Simulation summary

Q: What does r²SCAN+rVV10 give for Y6PTe3Se2 (C2/m)?
A: The g(E_F) is 0.38 per eV per atom.

Task: estimate the r²SCAN+rVV10 result for Bi₄Ca₂Ba₃ (C2/m, #12).
Answer: g(E_F) 0.25 per eV per atom